| Crystal | Symmetry | System | Method | Remark | Result |
|---|---|---|---|---|---|
| •Si≡Si3 defect near the HfO2/Si(001) interface | - | 0.7 Å into the Si from interface 2, the lower (001) face of Si against HfO2, total charge 0, reaction: Si-H + H′2 → Si-H′ + HH′ | RPBE + transition-state theory with a kT/h prefactor | one path at one site in one model; the same calculation in HSE06 missed its lab check | log₁₀ of the forward reaction rate (s⁻¹) including zero-point energy at 125 °C -9.3; log₁₀ of the forward reaction rate (s⁻¹) including zero-point energy at 400 °C 0.0; decadic logarithm of the ZPVE-corrected rate constant of the reverse reaction in s⁻¹ at 125 °C -2.9; decadic logarithm of the ZPVE-corrected rate constant of the reverse reaction in s⁻¹ at 400 °C 3.8 |
| anatase TiO2 | I41/amd | vacancy of Ti, net spin 1 μB at charge -3 and 0 μB at charge -4 | r²SCAN | one charge is never the lowest (negative U); the host also self-traps holes; such energies were too low in their lab check | vertical optical transition energy for hole ionization at q = -3 1.71 eV |
| otherwise H-covered Si(111) | - | band of the Si-H stretch of SiH bonded to three Si (one mode per cell) at the reacting site after the step SiH2Cl2(g) → SiH2Cl* + Cl* (at two neighbouring top atoms (bare Si and bare Si)), 1.2 nm² cell | rev-vdW-DF2 | the product may have lower forms | average interatomic distance in the bonds that stretch 1.503 angstrom |
| gas-phase dissociative ionization e⁻ + Hf(OMe)4(thf) → Hf(OMe)3(thf)⁺ + OCH3 + 2 e⁻ | - | thf: tetrahydrofuran | ωB97M-V//ωB97X-D3(BJ) | not checked against measurements | thermochemical threshold at 0 K 8.96 eV |
| a shorted capacitor of polar (Pca21) Hf0.5Zr0.5O2 (001) between Ti-ended TiN(111) electrodes | - | 8 cation planes thick, ordered alloy, rock-salt TiN strained to fit the film, single domain, polarization counted from cubic fluorite, with Ga in place of all the outermost cations and 1/2 O removed for each outermost cation at its top interface, polarized away from the top interface, planes counted from the interface that the polarization points away from | r2SCAN+rVV10 | not checked against measurements; an interface reacted; the film became distorted at an interface | DOS at the Fermi level in cation layer 7 0.036 per eV per cation; DOS at the Fermi level in cation layer 8 0.30 per eV per cation |
| α-Al2O3 | - | calcium–hafnium defect pair (Ca_Al–Hf_Al), charge 0, atom: O with 2 Al at 1.84 to 1.86 Å, 1 Hf at 2.06 Å and 1 Ca at 2.36 Å, 2.1 Å from the defect | r2SCAN ΔSCF | such values missed their lab check | O 1s core-level shift relative to the perfect crystal -0.38 eV; initial-state component of the oxygen 1s XPS chemical shift, referenced to the defect-free host -0.12 eV; final-state term of the O 1s CLS (referenced to the defect-free bulk) -0.26 eV |
| amorphous In-Ga-O with In:Ga = 2:1 | - | O atom (bonded to 3 In and 1 Ga; 3.38 Å from the defect) at an O vacancy holding one H (charge +1; as H on metal; the missing O was bonded to 4 In; nearest metals In at 2.2 Å, In at 2.2 Å, In at 2.4 Å, In at 2.6 Å and In at 3.6 Å) | r²SCAN | such values missed their lab check; a learned potential made the glass | C_Q (e²qQ/h) of ¹⁷O -1.64 MHz; η_Q 0.88 |
| monoclinic ZrO2 | - | carbon–hafnium defect pair (C_O–Hf_Zr), charge +3, spin 1/2, on the O site with 3 Zr at a mean 2.09 Å, about C1 symmetry, nucleus: Zr with 7 O at 2.09 to 2.23 Å, 2.92 Å from the atom with the most spin | PBEsol on HSE06 geometries | - | C_Q(⁹¹Zr) 25.9 MHz; Voronoi spin population of the atom 0.013 electrons |
| bare Si0.5Ge0.5(100), with buckled dimers (p(2×2)) | - | reacted Mo(CO)6 (split into C5MoO5 (on Ge and Si) and CO (on Si)), coverage 0.82 per nm² | r2SCAN on r2SCAN+rVV10 geometries | one random arrangement of the alloy; other products may be lower | adsorption-induced vacuum level shift ΔE_vac (relative to the surface without adsorbate) 0.04 eV |
| clean (110) surface of tantalum | - | surface Ta atom (bonded to H and 10 Ta, and to C and Si of the adsorbate; 0.2 Å above the adsorbate-free surface's top heavy atom) beside the adsorbed product of the step SiHMe3 → SiMe3* + H*, θ = 0.81 nm⁻² | r2SCAN on r2SCAN+rVV10 geometries | the product may have lower forms | Bader atomic charge q(Ta) in the electronic ground state 0.17 e; final-state partial charge on Ta from Bader analysis, including the charge of the core hole -0.55 e |
| a (110) superlattice of perovskite BaTiO3 and BaSnO3 | - | 3 and 1 cation planes in turn, stress-free, space group Pmm2, pseudocubic axes a ≤ b | GGA-PBEsol | not checked against measurements | average Ti polar off-centering along a 0.000 angstrom; b component of the average Ti polar displacement 0.000 angstrom; polar displacement parallel to c averaged over titanium sites 0.172 angstrom |
| (101) surface of α-cristobalite SiO2 with 4.9 Q³ silanols/nm² | - | those unreacted O-H bonds that were held in place (3 per cell) around the step O-SiMe3* + SiCl4 → O-SiCl3* + SiMe3Cl (earlier: SiMe3(NMe2) binds at O-H and loses NMe2 as HNMe2), lateral cell size 1.6 nm² | finite-field PBEsol | not checked against measurements; the product may have lower forms; each bond is taken as a local mode | total stretching-mode intensity I_IR after the reaction step (surface-normal field) 30 km/mol |